DFT results

We ran HSE06 on r²SCAN+rVV10 geometries on wurtzite GaN with Fe on 4.17% of the cation sites (stress-free, one quasi-random Ga46Fe2N48 cell) (remark: this method missed its lab check) and found that its calculated band gap (counting any defect levels) is 3.12 eV.
We ran HSE06 on r²SCAN+rVV10 geometries on wurtzite GaN with Be on 8.33% of the cation sites and Ge on 8.33% of the cation sites (stress-free, one quasi-random Ga40Be4Ge4N48 cell, uniform polarization reversal through the layered hexagonal structure) and found that its calculated band gap (at the transition state) is 2.61 eV.
We ran GGA-PBEsol on tetragonal (P42/nmc) ZrO2 with Sr on 3.12% of the cation sites, compensating vacancies on 1.56% of the O sites and uncompensated vacancies on 1.56% of the O sites (stress-free, one quasi-random Zr31SrO62 cell) (remark: not checked against measurements) and found that its calculated band gap (counting any defect levels) is 1.34 eV.
We ran GGA-PBEsol on tetragonal ZrO2 in P42/nmc with Mg at 3.12% of the cation sites, compensating O vacancies at 1.56% and non-compensating O vacancies at 1.56% of the O sites (no applied stress, one SQS realization with cell contents Zr31MgO62) (remark: not checked against measurements) and found that its calculated band gap (counting any defect levels) is 1.05 eV.
We ran GGA-PBEsol on Li/Ta co-substituted AlN in the layered hexagonal phase, kept flat, with cation-site fractions of 8.33% and 8.33%, respectively (no applied stress, one SQS realization with cell contents Al40Li4Ta4N48) (remark: the same calculation in HSE06 missed its lab check) and found that its calculated band gap (counting any defect levels) is 0.98 eV.
We ran HSE06 on r²SCAN+rVV10 geometries on polar orthorhombic (Pca21) Hf0.5Zr0.5O2 with Ho on 6.25% of the cation sites and compensating vacancies on 1.56% of the O sites (stress-free, one quasi-random Hf15Zr15Ho2O63 cell, uniform polarization reversal through the tetragonal structure) (remark: 4f levels left out) and found that its calculated band gap (at the transition state) is 5.30 eV.
We ran HSE06 on r²SCAN+rVV10 geometries on Hf0.5Zr0.5O2 in the polar orthorhombic Pca2_1 structure with Se substituted on 3.12% of the anion sites (zero external stress, one special quasi-random Hf16Zr16O62Se2 cell, domain-wall-free switching with interchange of the spacer and polar layers) and found that its calculated band gap (at the transition state) is 3.43 eV.
We ran HSE06 on r²SCAN+rVV10 geometries on Hf0.25Zr0.75O2 in the antipolar Pbca structure with a cation-site Ti doping level of 6.25% (no applied stress, one SQS realization with cell contents Zr23Hf7Ti2O64) (remark: not checked against measurements) and found that its calculated band gap (counting any defect levels) is 4.66 eV.
When tetragonal (P42/nmc) HfO2 with C on 3.12% of the anion sites and compensating vacancies on 3.12% of the O sites (stress-free, Hf32C2O60 cell) is calculated with DFT-LDA (remark: not checked against measurements; the tetragonal cell is distorted, and is tetragonal only on average), the calculated band gap (counting any defect levels) is 2.47 eV.
We ran r²SCAN on Y-doped Pbcn HfO2 (6.25 cat.% Y) with compensating O vacancies on 1.56% of O sites (polar-phase (001) in-plane lattice, ε∥ = -3%, this phase in its lowest-energy epitaxial orientation, single quasirandom Hf30Y2O63 supercell) (remark: not checked against measurements) and found that its calculated band gap (counting any defect levels) is 3.83 eV.
We ran HSE06 on r²SCAN+rVV10 geometries on polar orthorhombic (Pca21) ZrO2 with Sc on 12.5% of the cation sites and compensating vacancies on 3.12% of the O sites ((001) film at 0% biaxial strain, one quasi-random Zr28Sc4O62 cell) (remark: not checked against measurements) and found that its calculated band gap (counting any defect levels) is 5.18 eV.
When monoclinic ZrO2, space group P21/c, with La on 6.25% and Mo on 3.12% of cation sites (no applied stress, one SQS realization with cell contents Zr29La2MoO64) is calculated with HSE06 on r²SCAN+rVV10 geometries (remark: not checked against measurements), the calculated band gap (counting any defect levels) is 3.23 eV.
When Pbcn-phase Hf0.5Zr0.5O2 with Sc and V substituting 9.38% and 9.38% of the cations, respectively (no applied stress, one SQS realization with cell contents Hf13Zr13Sc3V3O64) is calculated with r²SCAN (remark: not checked against measurements), the calculated band gap (counting any defect levels) is 2.47 eV.
We ran HSE06 on r²SCAN+rVV10 geometries on rock salt AlN with In on 8.33% of the cation sites and Y on 8.33% of the cation sites (stress-free, one quasi-random Al40In4Y4N48 cell) (remark: this method missed its lab check) and found that its calculated band gap (counting any defect levels) is 4.18 eV.
We ran HSE06 on r²SCAN+rVV10 geometries on AlN with 8.33% cation-site Y doping in the layered-hexagonal (h-BN-type) phase, layers held planar (in-plane lattice fixed to that of wurtzite (0001) at +1% biaxial strain, one Al44Y4N48 special quasirandom structure) (remark: this method missed its lab check) and found that its calculated band gap (counting any defect levels) is 3.82 eV.
When wurtzite Al0.75Sc0.25N in which Si replaces 2.08% of the cations and C replaces 2.08% of the anions (zero pressure, single Al35Sc12SiCN47 SQS realization, uniform (no nucleation or domain walls) switching through the layered hexagonal structure) is calculated with HSE06 on r²SCAN+rVV10 geometries, the calculated band gap (at the transition state) is 3.06 eV.
We ran HSE06 on r²SCAN+rVV10 geometries on perovskite BaZrO3 with 6 Sn for Zr in 8 formula units (one quasi-random cell, stress-free, space group P4/mmm) (remark: not checked against measurements) and found that its calculated band gap is 3.75 eV.
When tin-doped Hf0.5Zr0.5O2 in the polar Pca2_1 phase, Sn on 6.25% of cation sites ((001) film, +2% biaxial strain, Hf15Zr15Sn2O64 SQS cell, homogeneous polarization switching via the tetragonal phase) is calculated with HSE06 on r²SCAN+rVV10 geometries (remark: the tetragonal structure is no minimum here, so the path may pass by others), the calculated band gap (at the transition state) is 5.73 eV.
When Ca and Hf co-doped wurtzite AlN (8.33% and 8.33% of cation sites, respectively) (film orientation (0001), -3% biaxial strain, single quasi-random Al40Ca4Hf4N48 supercell, lowest unconstrained path located for switching 48 formula units) is calculated with HSE06 on r²SCAN+rVV10 geometries, the calculated band gap (at the transition state) is 3.30 eV.
When an antiparallel bilayer of GaSe-type AlS on GaS in AbbA CbbC stacking (stacking sequence read from the bottom up, capital letters denote anions, lattice-matched by strain) is calculated with HSE06 on r²SCAN+rVV10 geometries (remark: not checked against measurements), the calculated band gap is 2.58 eV.
When zinc blende Al0.75Sc0.25N with Mg on 2.08% of the cation sites and Si on 2.08% of the cation sites (stress-free, one quasi-random Al34Sc12SiMgN48 cell) is calculated with HSE06 on r²SCAN+rVV10 geometries (remark: this method missed its lab check), the calculated band gap (counting any defect levels) is 3.82 eV.
We ran optB86b-vdW on a bilayer of H-MoSeTe (Se-Mo-Te from the bottom) on H-MoSeTe (Te-Mo-Se from the bottom) in AbA CbC stacking (stacking sequence read from the bottom up, capital letters denote anions) (remark: not checked against measurements) and found that its calculated band gap is 0.64 eV.
When AlN (wurtzite), Nd content 4.17% of cation sites (zero stress, single Al46Nd2N48 SQS, lowest-energy unconstrained switching path found, 48 f.u. reversed) is calculated with HSE06 on r²SCAN+rVV10 geometries (remark: 4f levels left out), the calculated band gap (at the transition state) is 4.74 eV.
When tetragonal P42/nmc Hf0.5Zr0.5O2 co-doped with La on 3.12% of cation sites and H on 1.56% of anion sites (no applied stress, one SQS realization with cell contents Zr16Hf15LaO63H) is calculated with HSE06 on r²SCAN+rVV10 geometries (remark: not checked against measurements), the calculated band gap (counting any defect levels) is 5.63 eV.
We ran HSE06 on r²SCAN+rVV10 geometries on La,Cl-codoped polar orthorhombic ZrO2 (Pca2₁) with La on 6.25% of cation sites and Cl on 3.12% of anion sites (zero stress, single Zr30La2O62Cl2 SQS, lowest-energy unconstrained switching path found, 32 f.u. reversed) (remark: the saddle is unconfirmed) and found that its calculated band gap (at the transition state) is 5.17 eV.
When Mg and Ge co-doped wurtzite AlN (4.17% and 4.17% of cation sites, respectively) (zero stress, single Al44Mg2Ge2N48 SQS, lowest-energy unconstrained switching path found, 48 f.u. reversed) is calculated with HSE06 on r²SCAN+rVV10 geometries, the calculated band gap (at the transition state) is 4.76 eV.
When P42/nmc tetragonal ZrO2, Nd on 6.25% of cation sites, compensating O vacancies on 1.56% of O sites (polar-phase (001) in-plane lattice, ε∥ = 0%, this phase in its lowest-energy epitaxial orientation, single quasirandom Zr30Nd2O63 supercell) is calculated with DFT-LDA (remark: not checked against measurements; 4f levels left out), the calculated band gap (counting any defect levels) is 3.96 eV.
We ran r²SCAN+rVV10 on Sc,H-codoped polar orthorhombic Hf0.5Zr0.5O2 (Pca2₁) with Sc on 3.12% of cation sites and H on 1.56% of anion sites (no applied stress, one SQS realization with cell contents Zr16Hf15ScO63H) (remark: not checked against measurements) and found that its calculated band gap (counting any defect levels) is 4.54 eV.
We ran HSE06 on r²SCAN+rVV10 geometries on ZrO2:Pr (Pca2₁, 6.25% cation-site substitution, 1.56% of O sites vacant for charge balance) (σ = 0, Zr30Pr2O63 SQS (one configuration), homogeneous P reversal through P4_2/nmc) (remark: 4f levels left out) and found that its calculated band gap (at the transition state) is 4.95 eV.
When monolayer NbOFCl in the NbOI2 structure, F on the upper side and Cl on the lower side (after relaxation of an initially polar structure) is calculated with HSE06 on r²SCAN+rVV10 geometries (remark: not checked against measurements; another form is lower than the polar one), the calculated band gap is 1.59 eV.
When wurtzite Al0.75Sc0.25N:O with 6.25% anion-site substitution and 2.08% of cation sites vacant for charge compensation (film orientation (0001), +3% biaxial strain, single quasi-random Al35Sc12N45O3 supercell, lowest unconstrained path located for switching 48 formula units) is calculated with HSE06 on r²SCAN+rVV10 geometries, the calculated band gap (at the transition state) is 4.04 eV.
We ran GGA-PBEsol on tetragonal (P42/nmc) Hf0.5Zr0.5O2 co-doped with 3.12 at.% Ba and 6.25 at.% Ta (cation basis) (no applied stress, one SQS realization with cell contents Zr15Hf14Ta2BaO64) (remark: not checked against measurements; the tetragonal cell is distorted, and is tetragonal only on average) and found that its calculated band gap (counting any defect levels) is 3.84 eV.